Computed values

Calculations on Li substituting for Zn (Li(Zn)) (6-fold site) in hexagonal TaZn₂ (space group P6₃/mmc, No. 194) (on 1 of 24 sublattice sites) with GGA-PBEsol yield a substitution energy E_sub of 0.81 eV.
Calculations on Cd substituting for In (Cd(In)) in rhombohedral ScInS₂ (space group R3̄m, No. 166) (on 1 of 7 sublattice sites) with r²SCAN (remark: doubtful: the cell's symmetry or starting geometry may have kept it from a lower structure) yield a substitution energy E_sub of 0.77 eV.
With N12, we obtain for Sc substituting for Hf (13-fold site) in Hf6RhSn2 (space group P-62m) (1 in 18) a substitution energy E_sub of -0.07 eV.
With HSE06, we obtain for Ni substituting for vanadium (Ni(V)) in rhombohedral Zr₂TiVN₄ (space group R3m, No. 160) (on 1 of 4 sublattice sites) (remark: doubtful: the cell isn't fully relaxed) a substitution energy E_sub of 2.78 eV.
Calculations on Bi substituting for Li in LiLa2FeO6 (space group R-3) (1 in 4) with mBEEF (remark: not the ground state; doubtful: it includes the strain energy of another functional's geometry) yield a substitution energy E_sub of 2.71 eV.
Calculations on Pt substituting for Ag (Pt(Ag)) (site 4 of 7) in orthorhombic Pd₃Ag₁₃ (space group Amm2, No. 38) (on 1 of 26 sublattice sites) with HSE06 (remark: doubtful: it includes the strain energy of another functional's geometry) yield a substitution energy E_sub of -0.09 eV.
Calculations on Ta substituting for Y (Ta(Y)) in 3R delafossite YCuO₂ (on 1 of 7 sublattice sites) with SevenNet-0 (machine-learned potential) yield a substitution energy E_sub of 1.75 eV.
Calculations on Ga substituting for Si (Ga(Si)) (site 2 of 4) in monoclinic Pd₃NiSi₄ (space group Pm, No. 6) (on 1 of 16 sublattice sites) with LDA (remark: doubtful: it includes the strain energy of another functional's geometry) yield a substitution energy E_sub of -0.15 eV.
Calculations on Pb substituting for Sn (Pb(Sn)) in orthorhombic Ag₂La₄HgSn (space group Pmmm, No. 47) (on 1 of 4 sublattice sites) with r2SCAN+rVV10+SOC (remark: doubtful: it includes the strain energy of another functional's geometry) yield a substitution energy E_sub of 0.23 eV.
With r²SCAN, we obtain for Ag substituting for Pt (Ag(Pt)) in tetragonal Y₄PtIn₃ (space group P4/mmm, No. 123) (on 1 of 4 sublattice sites) (remark: doubtful) a substitution energy E_sub of 1.73 eV.
Calculations on Bi substituting for Pb (Bi(Pb)) (site 3 of 3) in monoclinic Pb₅CdS₆ (space group C2/m, No. 12) (on 1 of 15 sublattice sites) with BEEF-vdW yield a substitution energy E_sub of 1.11 eV.
Calculations on Co substituting for Zn (Co(Zn)) in chalcopyrite zinc tin diarsenide (space group I4̄2d, No. 122) (on 1 of 10 sublattice sites) with r²SCAN yield a substitution energy E_sub of 0.92 eV.